Simulation summary

With DFT (r2SCAN), we obtain for HfO5W [P-1] a total magnetic moment per atom of 0.00 μB per atom.